When rhombohedral indium(III) iodide (space group R-3) is calculated with r²SCAN+rVV10, the formation energy is -0.62 eV per atom. In experiments on InI3 (P21/c), the formation enthalpy is -238 kJ/mol, or -0.6167 eV/atom (298 K).